DFT results

crystal & case & method & remark & result \\
\hline
an O vacancy with added H and OH near the interface of SiO2 on Si0.5Ge0.5(001) strained to Si & 0.3 Å into the Si0.5Ge0.5 from interface 1 & r2SCAN meta-GGA & one site in one model; a lower structure may be missing; not checked against measurements & passivation energy with atoms taken from or released to H$_{2}$ and O$_{2}$ molecules, E$_{F}$ at mid-gap of Si$_{0.5}$Ge$_{0.5}$ (negative exothermic) -3.89 eV; passivation reaction energy (negative if exothermic) from H2O (Fermi level at mid-gap of Si0.5Ge0.5) -1.40 eV \\
oxygen vacancy with added OH near the interface of Si$_{4}$O$_{5}$N$_{2}$ on silicon(001) & depth in a-Si$_{4}$O$_{5}$N$_{2}$ = 0.3 Å, relative to interface 1 & HISS & one site in one model; a lower structure may be missing; its depth differs with its charge; not checked against measurements & passivation energy relative to molecular H$_{2}$ and O$_{2}$, E$_{F}$ at Si mid-gap, negative when exothermic -3.36 eV; energy change on passivation by H$_{2}$O, giving off 1/2 H$_{2}$, with the Fermi level at the centre of the silicon band gap (negative if energy is released) -0.60 eV \\